* zircon-type HfSiO4, substitutional Y on the Si site (Y(Si)): r²SCAN with HSE06 band edges (remark: the carriers may be the host's own; a charge may not be stable; less sure for a partly filled d or f shell; the host's gap may be too narrow; the carriers probably lie mostly on the host's atoms; this method missed its lab check) (3+/2+) triple donor level above the valence band 0.33 eV, (3+/2+) triple donor level below the conduction band 6.92 eV
* bixbyite In2O3 in Ia-3, no. 206, substitutional Cu on the In site (Cu(In)), In site surrounded by 6 O atoms averaging 2.19 Å away, m_tot(q = 0) = 2 μB, m_tot(q = -1) = 1 μB, q = 0 not in its ground-state configuration: DD-r²SCAN acceptor ionization energy (0/-) 1.84 eV, (0/-) acceptor level below the conduction band 1.68 eV
* wurtzite BeO, substitutional Ga on the Be site (Ga(Be)): DD-RSH-CAM (remark: the host's gap may be too wide; this method missed its lab check) (+/-) transition level above the valence band 8.60 eV, (+/-) transition level below the conduction band 3.07 eV, (-/3-) transition level above the valence band 10.16 eV, (-/3-) transition level below the conduction band 1.52 eV
* beta-Si3N4 in P63/m, Ga on Si's site, net spin 1 μB at charge 0 and 0 μB at charge -1: HSE acceptor ionization energy (0/-) 0.64 eV, (0/-) acceptor level below the conduction band 5.13 eV